Computed values

GaAl3O6 (gallium aluminum oxide) (space group R-3, #148); PBEsol; bulk modulus 192 GPa